DFT results

- hydroxyl-terminated α-Al2O3(0001) at a bridging OH coverage of 15.3 nm⁻², adsorbed product of the step O-H* + O-SiHCl2* → (O)2SiHCl* + HCl (earlier: SiHCl3 binds at O-H and loses Cl as HCl), coverage 0.73 per nm²: r²SCAN on r²SCAN+rVV10 geometries (remark: the product may have lower forms) adsorption-induced vacuum level shift ΔE_vac (relative to the surface without adsorbate) 0.70 eV